According to r2SCAN+rVV10, C5H4MnN2O5 in P21 has an electron effective mass along a direction 14° from [100] of 4.5 m_e, a me*[010] of 8.3 m_e and an electron effective mass along a direction 14° from the reciprocal axis c* of 15 m_e.
At the r2SCAN+U+rVV10 level, orthorhombic Cs₂MoBr₅Cl in #42 shows a me*[100] of 1.3 m_e and a conduction-band effective mass along c of 1.3 m_e.
According to r²SCAN, rhombohedral KPt₂S₃ in #166 has an electron effective mass in the ab plane of 0.42 m_e and a conduction-band effective mass along c of 1.1 m_e.
At the r²SCAN level, K4AmO4 in C2/m shows a me*[010] of 0.69 m_e, an electron effective mass along a direction 2° from [100] of 2.2 m_e and an electron effective mass along a direction 2° from the reciprocal axis c* of 14 m_e.
According to r²SCAN, La2CuTiS5 in Cmc21 has a me*[100] of 1.0 m_e, a conduction-band effective mass along c of 2.2 m_e and a me*[010] of 5.7 m_e.
At the r²SCAN level, monoclinic BaErF₅ in #15 shows a me*[010] of 0.64 m_e, an electron mass in a direction 5° away from the perpendicular to the b–c plane of 0.70 m_e and a me* at 5° from c of 0.80 m_e.
At the r2SCAN+rVV10 level, trigonal Nb₃ICl₇ in #156 shows an electron effective mass in the ab plane of 5.0 m_e and a conduction-band effective mass along c of 20 m_e.
According to r2SCAN+rVV10, monoclinic Cs₂AcScTe₄ in #10 has a me*[010] of 0.48 m_e, an electron mass in a direction 6° away from the perpendicular to the b–c plane of 0.77 m_e and a me* at 6° from c of 1.1 m_e.
According to r²SCAN, orthorhombic K₂EuF₆ in #71 has a me*[100] of 8.6 m_e.
At the r2SCAN+rVV10 level, monoclinic Ca₂LaAgSe₄ in #10 shows an electron effective mass along [101] of 0.35 m_e, a me*[010] of 0.37 m_e and a me* at 2° from [101̄] of 8.3 m_e.
According to r2SCAN+rVV10, orthorhombic Ba₂GeS₄ in #40 has a conduction-band effective mass along c of 0.50 m_e, a me*[100] of 0.68 m_e and a me*[010] of 0.90 m_e.
According to r2SCAN+rVV10, orthorhombic Tl₃Mg₂Cl₇ in #65 has a me*[100] of 0.48 m_e, a conduction-band effective mass along c of 0.59 m_e and a me*[010] of 1.6 m_e.